Crystal, Space group, System, Theory, Remark, Result
the reaction Ti(CH3CH(CH3)O)4* → Ti(CH3CH(CH3)O)3* + CH3CH(CH3)O* on Si-terminated C54-TiSi2(111) precovered with 7.7 CH3 per nm², -, 1.82 nm² cell, harmonic transition-state theory on RPBE//rev-vdW-DF2, "the surface itself rearranges; the layer rearranges into a higher form than its reference, and a lower one may exist; a lower path, on which other bonds change too, may exist; may be too fast, as any rise to the separated fragments isn't counted", "log10(s_r) at 300 °C, with s_r the reactive sticking coefficient without blocking by the layer -59.4"
gas-phase Cp protonolysis CpRh(CH2=CHCH=CH2) + CH3CH2OH → Rh(CH2CHCHCH2)(CH3CH2O) + CpH, -, -, PW6B95-D3(BJ)//ωB97X-D3(BJ), the same calculation in ωB97M-V missed its lab check on transition metals' reaction enthalpies, H(products) − H(reactants) at 298 K 175.6 kJ mol⁻¹
amorphous InGaZnO_x (In/Ga/Zn molar ratio 3/2/1), -, "O atom (of a hydroxyl; neighbours Ga at 1.96 Å (which has 4 O), In at 2.17 Å (6 O); H at 0.973 Å; 0.97 Å from the defect) at interstitial H (charge -1; as a hydroxyl; nearest metals Ga at 2.5 Å, In at 2.6 Å, Zn at 2.6 Å, Zn at 3.0 Å and In at 3.1 Å)", r2SCAN ΔSCF, "a learned potential made the glass; it may ionize in a larger cell; metals trap two of the electrons, and in HSE06 such forms are almost never as stable as charge +1; includes a lasting rearrangement of the glass; without the cell's charged background, about 0.2 eV higher per unit of positive charge", core-electron binding energy shift ΔCEBE of O 1s from the O mean in the defect-free film 1.82 eV
Ca/Si co-doped rocksalt Al0.75Sc0.25N with 2.08% Ca and 2.08% Si on the cation sites, -, "stress-free, Al34Sc12SiCaN48 SQS supercell, one configuration", r2SCAN+rVV10, this method missed its lab check, total energy relative to the wurtzite structure 182.2 meV per formula unit
AlTa2C, "P6_3/mmc, #194", substitutional rhodium on the tantalum site (Rh_Ta), PBEsol on r2SCAN geometries, not checked against measurements, solution energy of Rh relative to bulk Rh and bulk Ta 1.66 eV
monoclinic HfO2, -, "substitutional osmium on the hafnium site (Os_Hf), charge +1, spin 3/2, about C1 symmetry, nucleus: Hf with 7 O at 2.03 to 2.33 Å, 3.37 Å from the atom with the most spin", r2SCAN on HSE06 geometries, hardly checked against measurements for such a metal; the isotropic part lacks core polarization, A_iso(¹⁷⁷Hf) 7.83 MHz; ¹⁷⁷Hf anisotropic hyperfine parameter b (A∥ = a + 2b) 0.51 MHz
bare (110) surface of InAs, -, "band of the symmetric N-C stretch of CH3 bonded to N (one mode per cell) at the reacting site after the step SiMe3(NMe2) → SiMe3* + NMe2*, cell area 1.6 nm²", rev-vdW-DF2, the product may have lower forms, band position (harmonic approximation) 934 cm-1
decomposition of surface-bound MoOCl4 to surface-bound MoOCl3 and Cl on Mo(321) with 10.8 coadsorbed H atoms per nm², -, surface cell area 1.11 nm², rev-vdW-DF2, this method missed its lab check on clean surfaces' barriers; any barrier to entering the layer is left out, "apparent activation barrier, referenced to the gas-phase reactant -5.18 eV"
bare (100) facet of CoO, -, "reaction CoCl2* + PMe3(g) → CoCl2(PMe3)* at a top Co atom (originally bonded to 5 O), 1.42 nm² surface cell", HSE06-D3(BJ)//r2SCAN+rVV10, not checked against measurements; includes a rearrangement of the surface, ΔE of ligand uptake -1.12 eV
ferroelectric o-phase (Pca21) HfO2 (001) layer between two grounded Zr (0001) contacts, -, "monodomain layer 8 cation planes thick, abrupt junctions, hcp Zr strained to be commensurate with it, P taken as the difference from cubic fluorite", PBEsol on r2SCAN+rVV10 geometries, the same calculation in r2SCAN+rVV10 missed its lab check; the electrode is strained by up to 7.1%; an electrode reconstructed; includes any change in the interface's bonding, change in electron barrier height on polarisation reversal (pointing away from the electrode minus towards it) -0.25 eV
4H-SiC, -, "complex formed by substitutional germanium on the silicon site and substitutional magnesium on the silicon site (Ge_Si–Mg_Si), hk configuration on Si sites, total magnetic moment 1 μ_B for q = -1 and 0 μ_B for q = -2", DD-r2SCAN, the pair isn't bound at some charges, E(-2/-1) - E_VBM 1.37 eV; E_CBM - E(-2/-1) 2.13 eV
aqueous [Sn(C2O4)2(H2O)2] complex, -, "octahedral, singlet, ligand bound by 4 carboxyl O; ligand, in any protonation state: oxalate", ωB97M-V/SMD//B3LYP-D4 with no outer waters, -, min. Wiberg BO for Sn–O(carboxyl) 0.47; highest Sn–O(carboxyl) Wiberg bond order 0.49; Sn–OH2 Wiberg bond index 0.38
cubic AlSb, -, "interstitial magnesium (Mg_i), net charge +2 per defect, number density 1 x 10^20/cm^3, scattering by free charge carriers excluded", PBEsol (partly with r2SCAN force constants) + T-matrix and Boltzmann transport, the same calculation in r2SCAN missed its lab check on dopants that give free carriers; the defect's scattering is probably a little low, "κ_L (300 K, boundary MFP 20 nm) 3.78 W m-1 K-1; κ_L (300 K, boundary MFP 100 nm) 8.13 W m-1 K-1; κ_L (300 K, boundary MFP 1000 nm) 17.0 W m-1 K-1"
wurtzite AlN, "P6_3mc, #186", "complex formed by substitutional gallium on the aluminum site and an aluminum monovacancy (Ga_Al–V_Al), overall spin moment 1 μB when the defect charge is -2, 0 μB when it is -3, metastable arrangement when it is -2", HSE06 hybrid DFT, such values missed their lab check, "relaxation energy in charge state -2, from the equilibrium geometry of charge state -3 0.69 eV; Huang–Rhys factor S for relaxation in charge state -2 from the geometry of charge state -3 14; effective phonon energy at charge -2, -2/-3 configuration coordinate 41 meV; relaxation energy in charge state -3, from the equilibrium geometry of charge state -2 0.80 eV; Huang–Rhys factor S for relaxation in charge state -3 from the geometry of charge state -2 15; effective phonon energy at charge -3, -2/-3 configuration coordinate 45 meV"
O vacancy near the interface of orthorhombic Hf0.5Zr0.5O2(100) on amorphous Al2O3, -, "1.3 Å into the amorphous Al2O3 from interface 1, total charge +1, reaction: H in the O vacancy → the vacancy + H on a nearby anion", r2SCAN meta-GGA, one path at one site in one model; not checked against measurements, forward activation energy 2.35 eV
"Si-doped α-Ga2O3 (space group R-3c), 1.56% Si on the Ga sublattice, 6.5×10²⁰ cm⁻³", -, "neutral dopants on a regular lattice, r2SCAN cell of the dopant-free crystal", r2SCAN meta-GGA, not checked against measurements, "change in Fermi level penetration into the conduction band caused by the spin–orbit interaction (undoped host, rigid-band model, matched electron concentration) 0.000 eV"
Ir(CH2CHCH2)(CO)3(a) → Ir(CH2CHCH2)(CO)2(a) + CO(a) on the iridium (100) surface, -, -, harmonic transition-state theory on optB88-vdW//rev-vdW-DF2, the same calculation in rev-vdW-DF2 missed its lab check on barriers; it probably has a faster way to split, "lg(k_fwd/s⁻¹) at 200 °C 12.4; lg(k_fwd/s⁻¹) at 300 °C 12.5; lg(k_fwd/s⁻¹) at 400 °C 12.6; log10 of the reverse rate coefficient in s⁻¹ per surface site at 300 °C, for unit coverages of the reacting species 7.3; log10 of the fraction of gas-phase collisions with the surface that lead to reaction at 300 °C 0.0"
Si–O bond cleavage by aqueous H2PO4⁻ in the low-k organosilicate cluster model Si(OSiH3)(CH3)2-OSiH3, -, "3 additional explicit H₂O, etchant at 1 mol L⁻¹, associative reaction path", ωB97M-V/C-PCM//B3LYP-D4, this method missed its lab check, activation free energy at 25 °C (largest rise from the reactants or any earlier minimum) 77.9 kJ mol⁻¹; log10 of the pseudo-first-order Eyring rate constant per bond in s⁻¹ at 25 °C and 1 mol/L etchant -0.9
clean Al(111), -, "C atom (in C4H10AlO; bonded to 3 H and Al) of the adsorbed product of the step AlMe2(OiPr) → AlMe(OiPr)* + Me*, surface coverage 0.91 nm⁻²", r2SCAN ΔSCF on r2SCAN+rVV10 geometries, "its lab check passed, but had no case like this; the product may have lower forms; the hole is probably overscreened in this small cell", "C 1s BE (vs. E_F, one-point calibration to experiment) 283.98 eV"
amorphous Ga-Zn oxide (Ga:Zn = 1:2), -, "O atom (neighbours Ga at 1.87 Å (which has 4 O), Zn at 1.96 Å (4 O), Zn at 2.03 Å (4 O), Zn at 2.12 Å (4 O); 2.69 Å from the defect) at an O vacancy (charge +2; the missing O was bonded to 1 Ga and 2 Zn; nearest metals Zn at 2.3 Å, Zn at 2.6 Å, Ga at 2.9 Å, Zn at 3.1 Å and Zn at 3.1 Å)", r2SCAN meta-GGA, such values missed their lab check; a learned potential made the glass, ¹⁷O quadrupole coupling constant (C_Q) 2.66 MHz; quadrupole asymmetry parameter η 0.81
β-Ga2O3, "C2/m, #12", "complex formed by substitutional magnesium on the gallium site and substitutional silicon on the gallium site (Mg_Ga–Si_Ga), charge +1, spin 1/2, on the Ga site with 4 O at a mean 1.84 Å and the Ga site with 6 O at a mean 2.00 Å, about C1 symmetry, nucleus: O with 3 Ga at 1.85 to 1.94 Å, 2.72 Å from the atom with the most spin", HSE06 hybrid DFT, -, principal component of A(¹⁷O) with the smallest absolute value -0.54 MHz; ¹⁷O HFC principal value A_ii (second largest in magnitude) -0.82 MHz; ¹⁷O principal hyperfine coupling constant (largest in magnitude) -24.9 MHz; A_iso^core(¹⁷O) 6.47 MHz
"aqueous conversion of [Au(C2H3O2)(OH)(H2O)2]⁺ (square planar, singlet, ligand bound by 1 carboxyl O) to [Au(C2H4O2)(OH)2(H2O)]⁺ (square planar, singlet, ligand bound by 1 carboxyl O, protonated at carboxyl O)", -, "balanced by liquid water; ligand, in any protonation state: acetate", PBE0-D3(BJ)/SMD//B3LYP-D4 with no outer waters, not checked against measurements, change in standard Gibbs free energy at 25 °C -2.5 kJ mol⁻¹
F adatom on Pt(100), -, -, r2SCAN+rVV10, -, "minimum adatom–Pt distance in the ground-state adsorption geometry 2.11 angstrom; adatom z coordinate at its ground-state site, with the clean surface's topmost atom at z = 0 1.54 angstrom; Bader charge at the most stable site -0.59 e; size of the adatom's Hirshfeld spin moment at its lowest-energy binding site 0.00 μ_B"
zircon-type HfSiO4, -, "interstitial zirconium diffusion, path: the lowest for long-range travel along one line, charge +4", r2SCAN meta-GGA, a rival form or path lies close; not checked against measurements, "ΔV_m (> 0 if the migration barrier rises under compression) 1.7 Å^3; strain derivative of the migration barrier for biaxial strain in the (001) plane (tensile positive) -319 meV/%; strain sensitivity of the diffusion (migration) barrier, ∂E_m/∂ε, uniaxial stress along [100], tension positive -151 meV/%"
CoSi2, Fm-3m, "added C atom, having taken the site of one Co, which it pushed off", LAK + defect scattering theory, "not checked against measurements; less reliable, as a host atom has left its site; another form may be the real one; probably only metastable against splitting into two defects", residual resistivity per atomic percent in the dilute limit 21.1 μΩ cm per at.%
zinc-blende SiGe, "F-43m, #216", "complex formed by a germanium monovacancy and interstitial hydrogen (V_Ge–H_i), chemically ordered alloy, total spin moment of 1 μ_B in the 0 charge state and 0 μ_B in the -1 charge state", HISS, the same atoms are lower as another defect; the spin is unsure; such values missed their lab check, "classical (Franck-Condon) emission energy for radiative electron capture at charge 0 0.20 eV; vertical defect-to-conduction-band transition energy, initial charge -1 0.98 eV; vertical transition energy for radiative hole capture, initial charge state -1 0.37 eV; vertical excitation energy from the VBM to the defect level, initial charge state 0 1.15 eV"
a-InZnO (In:Zn = 5:1), -, "O atom (neighbours In at 2.05 Å (which has 5 O), In at 2.21 Å (6 O), In at 2.21 Å (5 O)), defect-free quenched configuration #7, spectral broadening 1 eV, measured ZnO peak used as the energy calibration standard", r2SCAN with a full core hole, such values missed their lab check; a learned potential made the glass, "X-ray absorption onset E_onset at the O K edge (0.25 Mb criterion) 530.96 eV; centre of gravity of the oxygen K-edge X-ray absorption spectrum over 528–548 eV 538.03 eV; E_peak (O K-edge XAS, peak 1 of 4) 532.9 eV; O K-edge absorption peak energy (2nd of 4 peaks) 536.3 eV; photon energy at the 3rd of 4 O K-edge absorption maxima 538.5 eV; position of the 4th of 4 absorption peaks at the O K edge 539.9 eV"
hydroxylated monoclinic ZrO2(-111) surface (4.5 bridging OH/nm²), -, "C atom (bonded to O, and to Zr of the surface) of intact adsorbed CO, surface coverage 0.75 nm⁻²", HSE06 ΔSCF on r2SCAN+rVV10 geometries, "its lab check passed, but had no case like this; less sure, as electrons probably drifted into a level that the hole pulls down", "C 1s core-level binding energy (CLBE, from the surface's pre-adsorption vacuum level, aligned to one measured peak) 294.01 eV"
amorphous Al2O3/amorphous InGaZnO4 heterostructure, -, "C on O's site with added H (charge +7; 4.6 Å into the amorphous InGaZnO4 from the interface; nearest its centre are O at 1.4 Å, C at 1.6 Å and H at 1.6 Å) in a stack", PBEsol on HSE06 geometries, atoms' shifts narrowly missed their lab check; one small model of the interface; includes a wider rearrangement of the stack; an unsure alignment; atoms move off their sites, "initial-state contribution to the defect-induced O 1s binding-energy shift of an atom 1.4 Å from the defect's center 2.10 eV; initial-state ΔBE(O 1s) due to the defect (single atom, lower ΔBE of 2 site types 1.9 Å from defect center) 1.59 eV; defect-induced initial-state O 1s binding-energy shift for one atom 1.9 Å from the defect center (higher-valued of 2 site types at that distance) 1.78 eV; initial-state contribution to the defect-induced Ga 2p binding-energy shift of an atom 2.1 Å from the defect's center 1.22 eV; initial-state contribution to the defect-induced Zn 2p binding-energy shift of an atom 2.3 Å from the defect's center 0.67 eV; initial-state ΔBE(O 1s) due to the defect (single atom, lower ΔBE of 2 site types 2.5 Å from defect center) 0.28 eV"
interstitial oxygen in amorphous InGaZnO4, -, "charge -2, as an oxide ion, with O bonded to Ga at 1.88 Å, Zn at 1.93 Å, Zn at 2.10 Å, Zn at 2.20 Å", r2SCAN meta-GGA, a learned potential made the glass, "maximum harmonic wavenumber ν̃_max of the defect atoms, host held fixed 591 cm-1; Bader charge q_Bader of that O -1.29 e"
non-crystalline As2Se3, -, "one triplet O2 molecule, saddle point at a single cell's diffusion bottleneck, whose center is 2.51 Å from the closest atom of the guest-free glass, closest contact d(O–As) = 2.64 Å", r2SCAN+rVV10, a learned potential made the glass; the search can miss sites where the gas takes an electron or reacts; what the saddle joins is unconfirmed; the barrier is only a lower bound for its path, q_Bader(molecule) -0.20 e; integrated spin density on the molecule divided by the free-molecule value 0.91; bond length r of the molecule 1.241 angstrom; displacement of the most displaced atom of the amorphous host 0.84 angstrom; strain energy stored in the glass 0.61 eV
W, "Im-3m, #229", "random substitution of tungsten by copper, concentration of 6.0 per 100 host sites, no thermal vibrations, isotropic average", LDA + Kubo-Greenwood on PBEsol geometries, "spin-orbit coupling, which is left out, would probably raise it", residual electrical resistivity 38.1 uOhm cm; residual resistivity per unit defect concentration 6.4 μΩ cm per % of sites